Computed values

* gas-phase dissociative ionization e⁻ + TiCl(NMe2) → Ti(NMe2) + Cl⁺ + 2 e⁻: PBE0-D3(BJ)//ωB97X-D3(BJ) (remark: not checked against measurements; a ground state's spin is unsure) thermochemical threshold E$_{th}$(0 K) 18.05 eV
* gas-phase ion-pair formation e⁻ + IrMeCl3 → IrCl3⁻ + CH3⁺ + e⁻: CCSD(T)//ωB97X-D3(BJ) (remark: not checked against measurements; a ground state's spin is unsure) thermochemical threshold E$_{th}$(0 K) 8.61 eV